Simulation summary

## LuYCl6 (C2, #5), two-dimensional structure, number of layers: 2
r²SCAN+D3(BJ)-ATM results
ionization energy: 8.60 eV

## SnSi2 (I41/amd, #141), (101) surface, 4.0 Å layer with hydrogen surface passivation
PBE results
ionization energy: 4.71 eV

## 4H-zinc(II) sulfide, (11-20) surface, 5.7 Å thick
PBEsol results
ionization energy: 6.16 eV
expt.: ZnS (phase not stated): ionisation energy = 7.5 eV (photothreshold)

## PdLi2H4 (I4/mmm, #139), (101) surface, 7.4 Å thick
LDA results
ionization energy: 5.58 eV

## hafnium disulphide (HfS2) (P63/mmc, #194), two-dimensional structure, number of layers: 4
rVV10 results
ionization energy: 6.44 eV

## gallium(II) selenide (GaSe), two-dimensional structure
PBE0@PBE results
ionization energy: 6.67 eV

## InScN2 (R-3m, #166), (10-10) surface, 3.8 Å thick
PBEsol results
ionization energy: 4.44 eV

## SnSb2Te4 (R-3m, #166), two-dimensional structure, 1-layer-thick film
r²SCAN+rVV10 results
ionization energy: 4.99 eV

## zinc blende aluminum arsenide, (110) surface, 10.0 Å thick
PBE+D3(BJ) results
ionization energy: 5.39 eV
expt.: AlAs (F-43m): ionisation energy = 6 eV

## zinc blende SiGe, (110) surface, 7.8 Å layer with hydrogen surface passivation
r2SCAN results
ionization energy: 4.70 eV

## BiSbSeTe2 (Pm), sheet, 1 layer
HSE06 results
remark: doubtful
ionization energy: 5.41 eV

## AlSc5N6 (C2/m, #12), (100) surface, 13.2 Å thick
PBE results
ionization energy: 3.34 eV

## t-hafnium dioxide, (100) surface, 8.8 Å thick
PBE0@PBE results
ionization energy: 6.59 eV

## CdMgTe2 (R3m, #160), (11-20) surface, 7.0 Å thick
PBE results
ionization energy: 5.49 eV

## ullmannite-type PdSbSe, (001) surface, 6.3 Å thick
r²SCAN+rVV10 results
ionization energy: 4.91 eV

## SnSiO4 (Pmn21, #31), (100) surface, 5.9 Å thick
LDA results
ionization energy: 7.97 eV

## Sn2SSe, two-dimensional structure
PBE results
remark: doubtful
ionization energy: 4.55 eV

## Sn2SeTe (R-3m, #166), (11-20) surface, 8.7 Å thick
PBE results
ionization energy: 4.49 eV

## monoclinic gallia, (100) surface, 17.9 Å thick
optB86b-vdW results
ionization energy: 7.21 eV

## zinc blende cadmium(II) oxide, (110) surface, 7.3 Å thick
optB88-vdW results
ionization energy: 5.95 eV

## wurtzite aluminium phosphide, (10-10) surface, 13.5 Å thick
LAK results
ionization energy: 6.09 eV

## Al2GaInS6 (Cm, #8), (010) surface, 7.4 Å thick
PBE results
ionization energy: 5.21 eV

## cadmium silicon phosphide (CdSiP2), (11-20) thin film, roughly 8 angstroms thick, using the ordered phase's crystallographic axes
AM05 results
ionization energy: 5.03 eV

## AlGaInAs3, (11-20) thin film, roughly 8 angstroms thick, using the ordered phase's crystallographic axes, outermost arsenic atoms replaced by nitrogen
LDA results
ionization energy: 5.27 eV